Task: estimate the GGA-PBEsol result for O incorporated on the N sublattice (O_N) in CrMo3C2N2 (P-3m1, #164) (1 in 8) (remark: doubtful).
Answer: DOS within ~0.4 eV of EF 0.366 states/eV per atom